r²SCAN gives neutral V_La (next to 2 As, 3 S and 1 Se) in La₆As₂SeS₃ in C2/m, monoclinic (pure-element reservoirs, 36-atom supercell) a formation energy of 3.2 eV.
HSE gives a neutral H interstitial in PdCu4In in F-43m (24-atom cell, from the pure elements) (remark: doubtful: it includes the strain energy of another functional's geometry) a formation energy of 0.5 eV.
HSE gives neutral V_Rh in Rh₃Ru₄ in P6₃/m, hexagonal (in the ruthenium-rich limit, using a cell of 28 atoms) (remark: doubtful: it includes the strain energy of another functional's geometry) a formation energy of 2.4 eV.
r²SCAN gives neutral V_In in InTi₃ in Fm-3m, cubic (in the titanium-rich limit, using a cell of 32 atoms) (remark: doubtful) a formation energy of 1.9 eV.
PET-OMAD-S (machine-learned potential) predicts that a neutral P-on-In antisite (site 4 of 6) in In3PSb2 in P3m1 (36-atom cell, from the pure elements) has a formation energy of 1.8 eV.
MS-B86bl predicts that neutral V_Ir (13-fold site) in Al₂Ir₃Ta in P4/mmm, tetragonal (pure-element reservoirs, 24-atom supercell) (remark: doubtful: it includes the strain energy of another functional's geometry) has a formation energy of 3.0 eV.
PET-OMat-S (machine-learned potential) predicts that neutral V_Au (next to 8 Au, 2 Ga and 2 Zn) in GaZnAu₆ in C2/m, monoclinic (pure-element reservoirs, 32-atom supercell) has a formation energy of 0.3 eV.
r²SCAN+rVV10 gives neutral V_Ga (14-fold site) in Ga₃Rh₂Ru in P4/mmm, tetragonal (pure-element reservoirs, 24-atom supercell) a formation energy of 2.9 eV.